Simulation summary

Task: estimate the PBEsol on HSE06 geometries result for Be on Ga's site next to a vacancy of Ga in wurtzite GaN [P63mc] (charge -2, spin 1, about C1 symmetry, nucleus: Ga with 4 N at 1.93 to 1.97 Å, 1.93 Å from the atom with the most spin) (remark: the isotropic part lacks core polarization).
Answer: Fermi contact term for ⁶⁹Ga -51.9 MHz and b(⁶⁹Ga) (axial hf term, A∥ = a + 2b) 2.07 MHz